DFT results

Q: What does rev-vdW-DF2 give for CHC(O)CC(CH)O(ads) on Ir(100)?
A: The minimum bond length from adsorbed-species carbon to surface iridium is 2.07 angstrom, the C–H bond length in the adsorbate is 1.10 angstrom, the longest intra-adsorbate C-C bond length is 1.52 angstrom and the C–O bond length in the adsorbate is 1.22 angstrom.